compound; space group; functional; remark; formation energy from the elements [eV/atom]
Al5As3N2; Imm2; LDA; doubtful: it includes the strain energy of another functional's geometry; -0.72